According to DFT (PBEsol), I substituting for Se in a sheet of ZrSeTe (1 in 12) (remark: doubtful: the k-points may have missed a band edge, or a crossing of bands) has a work function Φ of 4.7 eV.
At the DFT (PBEsol) level, the (110) surface plane of tetragonal CuTiHf in P4/nmm (thickness t = 4.3 Å) shows a work function Φ of 4.1 eV.
According to HSE12s+SOC, the (100) surface plane of monoclinic BiAuPtBaSb in P2_1/m (thickness t = 9.8 Å) has a work function Φ of 3.8 eV.
According to vdW-DF-cx, the (110) surface plane of cubic InRh2Fe in Fm-3m (thickness t = 4.4 Å) has a work function Φ of 4.5 eV.
According to HSE06 hybrid DFT, the (101) surface of RuAl2 in I4/mmm (8.8 Å film) (remark: doubtful: the k-mesh, or the interpolation on it, may be too coarse) has a work function Φ of 4.2 eV.
At the rev-vdW-DF2 level, the (010) surface plane of orthorhombic PdSrBa2 in Immm (thickness t = 6.1 Å) shows a work function Φ of 2.3 eV.
According to r2SCAN meta-GGA, the (10-10) surface plane of hexagonal Al3Ni2PdHf3 in P-62m (thickness t = 12.0 Å) has a work function Φ of 4.0 eV.
According to SG4, the (110) surface of MgLa2 in P4/mmm (10.6 Å film) has a work function Φ of 3.0 eV.
At the optPBE-vdW level, the (100) surface plane of monoclinic Pd5Pt in C2/m (thickness t = 6.7 Å) shows a work function Φ of 5.6 eV.
According to WC, the (100) surface plane of tetragonal Sr2Sb in I4/mmm (thickness t = 9.9 Å) has a work function Φ of 1.3 eV.
At the r2SCAN meta-GGA level, a film with its surfaces parallel to the (111) planes of V (vanadium) (ca. 8 Å thick, outermost vanadium exchanged for tungsten) shows a work function Φ of 4.1 eV.
At the DFT (PBEsol) level, the (100) surface of GdPt2Ge2 in P4/nmm (4.3 Å film) shows a work function Φ of 4.0 eV.